Q: What does harmonic transition-state theory on optB88-vdW//rev-vdW-DF2 give for SiHOC(CH₃)(CHC(CH₃)(O))* → SiH* + acac* on Ir(100) (acac: acetylacetonate) (remark: the same calculation in rev-vdW-DF2 missed its lab check on barriers)?
A: The log10 of the forward rate constant in s⁻¹ (200 °C) is 9.5, the log10 of the forward rate constant in s⁻¹ (300 °C) is 10.1, the log10 of the forward rate constant in s⁻¹ (400 °C) is 10.5 and the log10 of the backward rate constant in s⁻¹ (300 °C, per site at unit coverages) is 6.0.

Q: What does HSE06-D3//r2SCAN+rVV10 give for PH₃ on bare beta-Si₃N₄(10-10) (coverage 0.76 per nm², intact) (remark: not checked against measurements)?
A: The adsorption energy (negative if bound) is -1.44 eV.